Crystal  Space group  Case  Method  Remark  Result
B1 K1 Mg1 O3  P2_13  n-type conduction  HSE06+SOC  -  thermopower at 600 K for a doping level of 1e+18 cm⁻³ -502 μV/K; thermopower at 600 K for a doping level of 1e+19 cm⁻³ -306 μV/K; thermopower at 600 K for a doping level of 1e+20 cm⁻³ -130 μV/K
Ca3 S2 Se1  P-3m1  -  r²SCAN  -  average ħω_LO 40 meV
Ba1 Cu4 Fe1 La4 O13  P4/m  evaluated at temperature T = 300 K  r2SCAN+U  metallic, and in good metals electrons carry most of the heat; the lattice part leaves out scattering by electrons, so may be too high  κ_lat (a axis) 2.1 W/mK; lattice thermal conductivity along [010] 2.1 W/mK; lattice part of the thermal conductivity along c 3.9 W/mK
ZrAuIn intermetallic  F-43m  evaluated at temperature T = 300 K  r²SCAN  -  median mean free path Λ of thermal energy carriers 73 nm; median group speed of heat-conducting phonon modes 2.2 km s⁻¹; median τ of heat-carrying phonons 28 ps
B3 O6 Sb1  C2  -  r²SCAN  signs depend on the cell's orientation  Pockels tensor component r32 -1.33 pm/V; Pockels tensor component r52 0.65 pm/V
kravtsovite (PdAg2S)  -  n-type conduction  HSE06+SOC  -  thermopower at 900 K for a doping level of 1e+18 cm⁻³ 0 μV/K; thermopower at 900 K for a doping level of 1e+19 cm⁻³ 0 μV/K; thermopower at 900 K for a doping level of 1e+20 cm⁻³ -2 μV/K; thermopower at 900 K for a doping level of 1e+21 cm⁻³ -27 μV/K
K2PdAs2  Cmcm  -  r2SCAN+rVV10  -  mean K on-site force constant 28 N/m; mean Pd on-site force constant 128 N/m; mean As on-site force constant 117 N/m
Ge3 Se1 Te2  P-3m1  -  r2SCAN+rVV10  has imaginary modes; may be too low, without LO-TO splitting  maximum phonon frequency 190 cm^-1
Y2GeO5  P21/c  at 600 K  r²SCAN  -  κL along a in a single 100 nm grain 1.6 W/mK; grain-interior phonon thermal conductivity parallel to b at 100 nm grain size 2.5 W/mK; lattice contribution to the thermal conductivity along c within one grain of size 100 nm 2.2 W/mK
chromium zirconium oxide (Cr2ZrO8)  Pmn2_1  -  r²SCAN  signs depend on the cell's orientation  d15 coefficient 1.5 pC/N; d24 coefficient -4.7 pC/N; d31 coefficient 1.0 pC/N; d32 coefficient -5.0 pC/N; d33 coefficient 4.5 pC/N
spinel cadmium indium sulfide  -  -  r²SCAN  -  mean Cd on-site force constant 86 N/m; mean In on-site force constant 122 N/m; mean S on-site force constant 121 N/m
magnesium nickel fluoride (MgNiF5)  P2_1/c  -  r2SCAN+U  -  maximum phonon frequency 717 cm^-1; phonon band center 318 cm^-1; ΘD from the first moment of the phonon DOS 611 K; widest phononic band gap 31 cm^-1; E_ZPE 59.2 meV atom⁻¹; specific heat cv at 298 K 0.790 J g⁻¹ K⁻¹
MgCd3Te4  Amm2  -  r²SCAN  -  Kurtz–Perry effective second-harmonic generation coefficient dKP 37.4 pm/V; maximum second-order NLO coefficient d for co-polarized fundamental and SH waves 52.2 pm/V; Miller's delta 0.200 pm/V
CaP3  P-1  -  HSE06+SOC  -  intrinsic Seebeck coefficient along the direction of highest electrical conductivity at 300 K 158 μV/K; intrinsic Seebeck coefficient along the direction of highest electrical conductivity at 600 K 123 μV/K; intrinsic Seebeck coefficient along the direction of highest electrical conductivity at 900 K 106 μV/K; undoped Seebeck coefficient along the second-best conducting direction at 300 K -374 μV/K; undoped Seebeck coefficient along the second-best conducting direction at 600 K -231 μV/K; undoped Seebeck coefficient along the second-best conducting direction at 900 K -180 μV/K
C2 N1 Ti6  P4_2/mnm  -  r²SCAN  -  orientation-averaged linear expansion coefficient α(300 K) 5.4 ppm/°C; mean αL (300–1000 K) 6.7 ppm/°C; fully quasi-harmonic thermal expansion coefficient at 300 K 5.5 ppm/°C; thermal expansivity due to electrons 0.1 ppm/°C; thermodynamic Gruneisen parameter (300 K) 1.26; thermal pressure coefficient γV at 300 K 3.2 MPa/K
O5 Sb1 Ta1  C2/c  n-type conduction  HSE06+SOC  -  thermopower at 900 K for a doping level of 1e+18 cm⁻³ -664 μV/K; thermopower at 900 K for a doping level of 1e+19 cm⁻³ -466 μV/K; thermopower at 900 K for a doping level of 1e+20 cm⁻³ -273 μV/K; thermopower at 900 K for a doping level of 1e+21 cm⁻³ -114 μV/K